Simulation summary

LAK on r²SCAN geometries gives an O atom (bonded to 1 In, 2 Ga and 1 Zn; 3.09 Å from the defect) at an O vacancy (charge 0; the missing O was bonded to 2 Ga and 1 Zn; nearest metals Ga at 1.6 Å, Ga at 1.6 Å, Zn at 2.0 Å, Zn at 3.8 Å and In at 3.8 Å) in amorphous InGaZnO4 (remark: such values missed their lab check; a learned potential made the glass) a C_Q(¹⁷O) of 2.82 MHz.